First-principles data

With DFT (LDA), we obtain for hexagonal AlB$_{3}$N$_{4}$ (P$\bar{6}$m2, No. 187) a calculated band-gap energy of 2.3 eV.

Calculations on hexagonal VTaBe$_{2}$P$_{2}$ (P$\bar{6}$m2, No. 187) with DFT (LDA) yield a calculated band-gap energy of 0.0 eV.

With hybrid DFT (HSE06), we obtain for tetragonal AlGaMgSe$_{4}$ (I$\bar{4}$, No. 82) a calculated band-gap energy of 3.3 eV.

Calculations on a freestanding sheet of GaInSe$_{2}$ (uniaxially strained in-plane by +0.8%, normal to a shortest lattice vector) with HSE06+D3(BJ) (remark: doubtful: the step to a band edge, which was taken from another method's bands, may not hold here) yield a calculated band-gap energy of 2.2 eV.

With optB88-vdW, we obtain for LiNbO3-type TiZnO$_{3}$ (R3c, No. 161) (ε = +1.5% along [1$\bar{1}$00], all other strain components zero) a calculated band-gap energy of 2.9 eV. Experiment gives unstrained TiZnO3 (R-3) a band gap of 3.1 eV.

With SCAN, we obtain for trigonal Al$_{4}$Cu$_{2}$Ni$_{3}$Pt (P3m1, No. 156) (biaxially strained by -0.5% in the (10$\bar{1}$0) plane) a calculated band-gap energy of 0.0 eV.

Calculations on orthorhombic Ga$_{4}$P$_{2}$AsSb (Pmm2, No. 25) (biaxially strained by +2% in the (100) plane) with DFT-PBE yield a calculated band-gap energy of 0.0 eV.

With LAK, we obtain for cubic SnSiO$_{4}$ (F$\bar{4}$3m, No. 216) a calculated band-gap energy of 3.7 eV.

With HSE06@PBE, we obtain for rhombohedral PtKCsCl$_{3}$Br$_{3}$ (R3m, No. 160) (constrained to the CsRbPtCl$_{3}$Br$_{3}$ lattice) a calculated band-gap energy of 2.8 eV.

With DFT-PBE, we obtain for TaNbO4 (Pmn21) a calculated band-gap energy of 0.0 eV.

With HSE06@PBE, we obtain for monoclinic In$_{2}$TeSe (Cm, No. 8) a calculated band-gap energy of 0.7 eV.

Calculations on HfNb2CN2 (P3m1) (+6.75% shear strain between [1-100] and [0001]) with DFT-PBEsol yield a calculated band-gap energy of 0.0 eV.